The (001) surface of aragonite CaCO3 in Pnma (15.9 Å film) was studied in HSE06 hybrid DFT, where its surface energy equals 0.63 J/m². In experiments on CaCO3 (R-3c), the surface energy is 0.23 J/m² (single crystal, 298 K).

The (100) face of Pd6MnMg in I4mm (thickness t = 5.8 Å) was studied in AM05 (remark: doubtful: it includes the strain energy of another functional's geometry), where its surface energy equals 1.80 J/m².

Within DFT (PBEsol), the (100) face of Ga3N2P in Imm2 (thickness t = 5.1 Å) is found to have a surface energy of 1.23 J/m².

The (010) face of Mg3Se2Te in Cc (thickness t = 19.4 Å) was studied in r²SCAN+rVV10 (remark: doubtful: it includes the strain energy of another functional's geometry), where its surface energy equals 0.54 J/m².

The (001) face of H2InPO5 in P-1 (thickness t = 13.0 Å) was studied in HSE06 hybrid DFT, where its surface energy equals 0.27 J/m².

Within DFT (PBEsol), the (110) face of MoMg3N4 in C2/m (thickness t = 11.2 Å) is found to have a surface energy of 1.87 J/m².

The (100) face of TiZrGe2O8 in Cmm2 (thickness t = 9.6 Å) was studied in DFT (PBEsol), where its surface energy equals 1.01 J/m².

The (100) face of Zn3Au2 in Fdd2 (thickness t = 4.6 Å) was studied in MACE-MPA-0 (machine-learned potential), where its surface energy equals 0.54 J/m².

The (010) face of Zn2CdMgSe4 in Cm (thickness t = 6.2 Å) was studied in r2SCAN meta-GGA, where its surface energy equals 0.45 J/m².

Within HISS, the (11-20) surface of Zr3NbC2N2 in P-6m2 (4.8 Å film) (remark: doubtful: it includes the strain energy of another functional's geometry) is found to have a surface energy of 3.17 J/m².

Within EAM (force field), the (100) surface of ZrCoCu2 in I4/mmm (5.4 Å film) is found to have a surface energy of 2.21 J/m².

Within r2SCAN meta-GGA, the (001) face of pyrite-type RhO2 (thickness t = 14.4 Å) is found to have a surface energy of 1.88 J/m².

Within TM, the (110) surface of NbNi2Al3 in P4/mmm (4.0 Å film) (remark: doubtful: it includes the strain energy of another functional's geometry) is found to have a surface energy of 2.16 J/m².

The (001) surface of Mg5YAg6 in P2/m (14.2 Å film) was studied in HSE06 hybrid DFT (remark: doubtful: it includes the strain energy of another functional's geometry), where its surface energy equals 0.86 J/m².

Within PET-OMAD-S (machine-learned potential), the (10-10) face of PtRu4 in P63/mmc (thickness t = 7.0 Å) is found to have a surface energy of 2.80 J/m².

The (100) surface of ZrRu2Si2 in I4/mmm (8.1 Å film) was studied in r2SCAN meta-GGA, where its surface energy equals 2.57 J/m².